bixbyite In2O3 (Ia-3), Si on In's site next to a vacancy of In, charge -2, on the In site with 6 O at 2.18 Å and the In site with 6 O at 2.13 to 2.23 Å, atom: In with 6 O at 2.07 to 2.41 Å, 3.3 Å from the defect
functional: DFT-r2SCAN
In Bader charge q (ground state): 1.94 e
Bader charge difference Δq of In (defective minus pristine crystal): 0.01 e